| Compound | Symmetry | Functional | Result |
|---|---|---|---|
| NaLiBe2As2 | P63/mmc | r2SCAN | net magnetization 0.00 μ_B/atom |
| Sr3Co2O6 | C2/m | r2SCAN+U | density 5.29 g cm⁻³ |
| MnCrGeO6 | Pnc2 | r2SCAN+U | density 5.52 g cm⁻³; energy relative to competing phases 53 meV atom⁻¹ |
| Li$_2$MgF$_4$ (lithium magnesium fluoride) | P4$_1$22 | r2SCAN0 | formation energy per atom -3.52 eV atom⁻¹ |
| LiMgAlAs$_2$ (lithium magnesium aluminum arsenide) | P3m1 | PBE | density 3.50 g cm⁻³; energy relative to competing phases 79 meV atom⁻¹; cohesive energy 3.06 eV atom⁻¹ |
| CoFeVO$_5$ (cobalt iron vanadium oxide) | C2/c | r2SCAN | maximal altermagnetic spin-splitting energy 0.53 eV; mean altermagnetic band splitting 0.098 eV; stabilization energy of the best altermagnetic state over the best non-altermagnetic state 97.3 meV per magnetic atom |
| vanadium(III) phosphate | Pmn2$_1$ | r2SCAN+rVV10 | spin polarisation of the current along its most favourable direction 0.0 %; maximal altermagnetic spin-splitting energy 0.00 eV; mean altermagnetic band splitting 0.000 eV; stabilization energy of the best altermagnetic state over the best non-altermagnetic state -52.7 meV per magnetic atom |
| Rb-Ni-Pt-Al compound RbNi$_3$Pt$_2$Al$_4$ | R$\bar{3}$m | r2SCAN | formation energy per atom -0.59 eV atom⁻¹ |